First-principles data

transition-state theory on r2SCAN+rVV10 gives the reaction O-H* + Hf(NMe2)4 → O-Hf(NMe2)3* + HNMe2 (Hf(NMe2)4 = tetrakis(dimethylamido)hafnium) at a full inhibitor layer of ethanol (bound by EtOH + OH* → C2H5O* + H2O; 5.4 per nm²), less one molecule per cell, on amorphous Al2O3 with 7.2 OH per nm² (1.11 nm² cell, gas at 10 Pa) (remark: not checked against measurements; from a constrained structure, not a true saddle; one patch of a glass that a learned potential made; the slab has a lower form; with estimated vibrations) a log10 of the net rate per site in s⁻¹, ignoring competing reactions (150 °C) of -13.3, a log10 of the net rate per site in s⁻¹, ignoring competing reactions (250 °C) of -11.8 and a log10 of the net rate per site in s⁻¹, ignoring competing reactions (350 °C) of -10.8.

transition-state theory on optB88-vdW//r2SCAN+rVV10 predicts that the reaction C5H14NSi* + NH3 → SiMe3(NMe2) + NH2* at a full inhibitor layer of (dimethylamino)trimethylsilane (bound by SiMe3(NMe2) → SiC5H14N* + ½ H2; 2.0 per nm²) on bare W(110) (1.48 nm² cell, gas at 10 Pa) (remark: r2SCAN+rVV10 missed its lab check on layers' densities and losses; includes a rearrangement of the surface; the loss may only thin the layer) has a log10 of the net rate per site in s⁻¹, ignoring competing reactions (150 °C) of -9.1, a log10 of the net rate per site in s⁻¹, ignoring competing reactions (250 °C) of -7.3, a log10 of the net rate per site in s⁻¹, ignoring competing reactions (350 °C) of -6.1 and a log10 of the net rate per site in s⁻¹, ignoring competing reactions (450 °C) of -5.2.

transition-state theory on optB88-vdW//r2SCAN+rVV10 gives the reaction HfCl4 → HfCl3* + Cl* at a full inhibitor layer of acetic acid (bound by AcOH → C2H3O2* + ½ H2; 7.6 per nm²), less one molecule per cell, on clean Ru(0001) (A = 1.57 nm², P = 10 Pa) (remark: not checked against measurements; the inhibitors move aside, over an unknown barrier; the product can fall back, so it assumes a further step that takes 1 s; with estimated vibrations) a log10 of the net rate per site in s⁻¹, ignoring competing reactions (150 °C) of 0.8, a log10 of the net rate per site in s⁻¹, ignoring competing reactions (250 °C) of 0.4 and a log10 of the net rate per site in s⁻¹, ignoring competing reactions (350 °C) of -1.4.

transition-state theory on ωB97M-V//r2SCAN+rVV10 gives the reaction O-H* + Ru(EtCp)(dmpd) → O-Ru(dmpd)* + EtCpH (Ru(EtCp)(dmpd) = (2,4-dimethylpentadienyl)(ethylcyclopentadienyl)ruthenium) on β-Si3N4(0001) with 6.0 OH/nm² and 6.0 NH/nm² (A = 1.50 nm², P = 10 Pa) (remark: r2SCAN+rVV10 missed its lab check on sticking probabilities; the slab has a lower form; with estimated vibrations) a log10 of the net rate per site in s⁻¹, ignoring competing reactions (150 °C) of -19.2, a log10 of the net rate per site in s⁻¹, ignoring competing reactions (250 °C) of -15.5, a log10 of the net rate per site in s⁻¹, ignoring competing reactions (350 °C) of -13.0 and a log10 of the net rate per site in s⁻¹, ignoring competing reactions (450 °C) of -11.2.

transition-state theory on r2SCAN+rVV10 gives the reaction O-H* + HfCp2Cl2 → O-Hf(C5H5)2Cl* + HCl (HfCp2Cl2 = dichlorobis(cyclopentadienyl)hafnium) on amorphous HfO2 with 6.7 OH per nm² (1.19 nm² cell, gas at 10 Pa) (remark: this method missed its lab check on sticking probabilities; one patch of a glass that a learned potential made) a log10 of the net rate per site in s⁻¹, ignoring competing reactions (150 °C) of 3.8, a log10 of the net rate per site in s⁻¹, ignoring competing reactions (250 °C) of 3.9, a log10 of the net rate per site in s⁻¹, ignoring competing reactions (350 °C) of 3.6 and a log10 of the net rate per site in s⁻¹, ignoring competing reactions (450 °C) of 3.2.

transition-state theory on optB88-vdW//r2SCAN+rVV10 predicts that the reaction Ru(tmm)(CO)3 → Ru(tmm)(CO)2* + CO* (Ru(tmm)(CO)3 = tricarbonyl(trimethylenemethane)ruthenium) at a full inhibitor layer of CF3COOH (bound by CF3COOH → C2O2F3* + ½ H2; 6.1 per nm²) on clean Cu(111) (A = 1.48 nm², P = 10 Pa) (remark: not checked against measurements; a surface atom is drawn up, over an unknown barrier; an unconfirmed saddle; the product can fall back, so it assumes a further step that takes 1 s; with estimated vibrations) has a log10 of the net rate per site in s⁻¹, ignoring competing reactions (150 °C) of -28.1, a log10 of the net rate per site in s⁻¹, ignoring competing reactions (250 °C) of -25.3 and a log10 of the net rate per site in s⁻¹, ignoring competing reactions (350 °C) of -23.3.

transition-state theory on rev-vdW-DF2//r2SCAN+rVV10 gives the reaction O-H* + HfCp(OMe)3 → O-Hf(OMe)3* + CpH (HfCp(OMe)3 = (cyclopentadienyl)trimethoxohafnium) on Cu2O(100) surface bearing 5.6 bridging OH groups per nm², representing the native oxide of copper (A = 1.43 nm², P = 10 Pa) (remark: this method missed its lab check on sticking probabilities; with estimated vibrations) a log10 of the net rate per site in s⁻¹, ignoring competing reactions (150 °C) of -2.5, a log10 of the net rate per site in s⁻¹, ignoring competing reactions (250 °C) of -2.9, a log10 of the net rate per site in s⁻¹, ignoring competing reactions (350 °C) of -3.1 and a log10 of the net rate per site in s⁻¹, ignoring competing reactions (450 °C) of -3.2.

transition-state theory on optB88-vdW//r2SCAN+rVV10 gives the reaction [CHO2]* + Mo(CO)6 → [CHO2]Mo(CO)5* + CO at a full inhibitor layer of HCOOH (bound by HCOOH → CHO2* + ½ H2; 7.2 per nm²) on clean Mo(110) (A = 1.54 nm², P = 10 Pa) (remark: not checked against measurements; with estimated vibrations) a log10 of the net rate per site in s⁻¹, ignoring competing reactions (150 °C) of -16.3, a log10 of the net rate per site in s⁻¹, ignoring competing reactions (250 °C) of -13.9 and a log10 of the net rate per site in s⁻¹, ignoring competing reactions (350 °C) of -12.2.